Simulation summary

| formula | space group | functional | magnetic moment per atom [μB/atom] |
|---|---|---|---|
| Zr2SnO5 | Iba2 | HSE | 0.00 |
| Ni<sub>2</sub>InSi<sub>2</sub> | I4/mmm | r2SCAN+rVV10 | 0.00 |